Pb4SnSe4Te (11-20) (space group R3m, rhombohedral), 4.3 Å slab by GGA-PBE => valence band maximum below the vacuum level 4.59 eV
CuFeSe2 (space group P4/nmm, tetragonal), cobalt atom occupying a copper lattice site, doped with 12.5% cobalt by rev-vdW-DF2 => average DOS within approximately ±0.4 eV of the Fermi level 0.875 states/eV per atom, degree of spin polarisation around EF -9.43 %, M_tot per cell 2.96 μ_B, largest local magnetic moment (spin contribution) 1.480 μ_B
ordered Sn0.5Ge0.5Se0.25S0.5Te0.25 (space group Pm, monoclinic) by rSCAN => orientationally averaged effective hole mass (harmonic average) 0.570 m_e
BiSbTe3 (space group R3m), sheet, 3 layers by HSE06 hybrid DFT => computed direct gap Eg,dir 0.565 eV
ordered AlTa0.5Nb0.5O4 (space group Cm, monoclinic), neutral aluminum vacancy (site 1 of 2), pure-element reservoirs, 36-atom supercell by GGA-PBE (remark: doubtful: it includes the strain energy of another functional's geometry) => ΔEf 12.73 eV
LiGeTaO5 (space group Pnma, orthorhombic) by PBE0 => computed band-gap energy 6.28 eV
ordered Mg0.5Zn0.5O (space group P-4m2, tetragonal), neutral magnesium vacancy, pure-element reservoirs, 32-atom supercell by r2SCAN meta-GGA => ΔEf 8.91 eV
Sb2Se2Te (space group R3m, rhombohedral), sheet, 1 monolayer by HSE06 hybrid DFT (remark: doubtful) => valence band maximum below the vacuum level 5.80 eV
face-centered cubic Ti (001), 14.2 Å slab by revPBE => surface energy γ 1.52 J/m2 [experiment: Ti (phase not stated): mean surface energy 1.69 J/m² (at melting point)]
Pt4SeS3Te4, sheet by GGA-PBE (remark: doubtful) => electron affinity χ 5.15 eV
ordered Hf0.25Zr0.75O2 (space group Pmm2, orthorhombic), neutral zirconium vacancy (site 2 of 2), supercell size: 24 atoms by GGA-PBE (remark: doubtful: the moment doesn't fit the electron count, so bands are partly filled on this k-mesh) => computed maximum gap around the Fermi energy 3.647 eV, computed gap between the highest occupied and lowest unoccupied levels 0.000 eV
A15 Nb3Al, neutral niobium antisite on the aluminum site, 32-atom host supercell, Al-rich regime by r2SCAN meta-GGA => ΔEf 0.70 eV
Au6Cu (11-20) (space group R-3m, rhombohedral), 7.3 Å slab by EAM (force field) => surface energy γ 1.51 J/m2
Ga3PAs2 (space group Imm2), (010) surface, 17.8 Å film by rVV10 => valence band maximum below the vacuum level 5.05 eV
SmSI-type HfNCl, neutral fluorine interstitial, pure-element reservoirs, 24-atom supercell by SevenNet-l3i5 (machine-learned potential) (remark: doubtful: it includes the strain energy of another functional's geometry) => ΔEf -0.84 eV
L10 NiFe (110), 5.3 Å slab by GGA-PBE => E_vac − EF 4.62 eV
WMo2S6, sheet by HSE06 hybrid DFT => computed maximum gap around the Fermi energy 2.328 eV, computed gap between the highest occupied and lowest unoccupied levels 2.328 eV
ordered ZrSn0.5Ge0.5O4 (space group I-42m, tetragonal) by rigid-ion Morse (force field) (remark: doubtful: the cell and its end members may not have kept one structure) => ΔE_mix vs. I-42m Zr3GeO8 and I-42m Sn3GeO8 24.05 meV per atom
CSi2 (space group P3m1), (11-20) surface, 4.8 Å film by non-SCC DFTB (tight binding) => surface energy γ 1.52 J/m2
ordered Si0.5Sn0.25Ge0.25O2 (space group Cmm2, orthorhombic), neutral silicon vacancy (site 2 of 2), supercell size: 24 atoms by AM05 (remark: doubtful: the moment doesn't fit the electron count, so bands are partly filled on this k-mesh) => M_tot per cell 3.829 μ_B, largest local magnetic moment (spin contribution) 0.543 μ_B
ScAlIn2O6 (space group R3, rhombohedral) by PW91 => ΔE_mix vs. R3c ScInO3 and R3c AlInO3 8.356 meV per atom
MoSeS (space group P-3m1), sheet, 4 layers by PBE+D3(BJ) => ⟨dNN⟩ 2.446 angstrom, vertical distance between the top and bottom atoms 22.02 angstrom, average spacing between adjacent layers 6.277 angstrom
SbGaSe2Te (space group R3m, rhombohedral), sheet, 2L by PBE+D3(BJ) (remark: doubtful) => E_vac − EF 4.15 eV
Cd2SSe (space group P3m1), (11-20) surface, 8.6 Å film by GGA-PBE => ⟨dNN⟩ 2.547 angstrom, slab thickness d between the centres of the outermost atoms 7.031 angstrom, min. internuclear distance 2.483 angstrom
Al3PAsSb (space group Cm, monoclinic), neutral aluminum vacancy (next to 1 As, 1 P and 2 Sb), pure-element reservoirs, 54-atom supercell by PBE+D3(BJ) (remark: doubtful: it includes the strain energy of another functional's geometry) => ΔEf 2.70 eV
Sc2CSe (space group R-3m), (11-20) surface, 7.0 Å film by GGA-PBE => computed direct gap Eg,dir 0.968 eV
3C-Ag, iron substitutional, substitution level 1/27 by WC (remark: doubtful) => average DOS within approximately ±0.4 eV of the Fermi level 0.392 states/eV per atom
Li16Nb2N8O (space group R-3, rhombohedral), neutral nitrogen vacancy (site 1 of 2), supercell size: 27 atoms by GGA-PBE (remark: doubtful) => M_tot per cell 0.379 μ_B, largest local magnetic moment (spin contribution) 0.061 μ_B
ordered GaSe0.5S0.5 (space group P3m1, trigonal), sheet, 2L by HSE06@PBE (remark: doubtful) => electron affinity χ 3.81 eV
CsFe2SiAs (space group I4mm), (100) surface, 7.3 Å film by GGA-PBE => average DOS within approximately ±0.2 eV of the Fermi level 0.755 states/eV per atom, degree of spin polarisation around EF -39.63 %, largest local magnetic moment (spin contribution) 2.462 μ_B
Bi2Te2S (space group R-3m, rhombohedral), sheet, 1 monolayer by PBE+D3(BJ) => valence band maximum below the vacuum level 5.38 eV
ordered Sr0.5Ca0.5ZrNb2O8 (space group C2, monoclinic) by WC => conduction-band effective mass 1.19 m_e